DFT results

InP in #216, interstitial Frank partial, Burgers vector 1/3⟨111⟩, line along ⟨110⟩, fault plane (111), lowest core structure found, dipole array with cores 21 Å apart / r²SCAN (remark: not checked against measurements; the cell has little or no gap, so it may not be converged) / shortest In-P bond (at the In core) 2.49 Å / longest In-P bond (at the In core) 2.76 Å / shortest In-In bond (at the In core) 2.80 Å / longest In-In bond (at the In core) 2.88 Å